First-principles data

formula, case, method, remark, result
"NH₂/H-terminated Si(100)-(2×1) (one of each per dimer, all NH₂ on the same side of the dimer row)", "intact adsorbed InMe3, surface concentration Γ = 0.85 nm⁻²", r²SCAN on r²SCAN+rVV10 geometries, -, shift of the vacuum level by the adsorbate (relative to the adsorbate-free surface) 0.66 eV
the reaction Ru(cyclo[C(CH(CH3)2)CHCHC(CH2)CHCH])* → Ru* + cyclo[C(CH(CH3)2)CHCHC(CH2)CHCH]* on Ru(0001), -, harmonic transition-state theory on r²SCAN+rVV10//rev-vdW-DF2, the same calculation in rev-vdW-DF2 missed its lab check on barriers, "log10 of the forward rate constant in s⁻¹ (200 °C) 8.9; log10 of the forward rate constant in s⁻¹ (300 °C) 9.6; log10 of the forward rate constant in s⁻¹ (400 °C) 10.0; log10 of the backward rate constant in s⁻¹ (300 °C, per site at unit coverages) 6.5"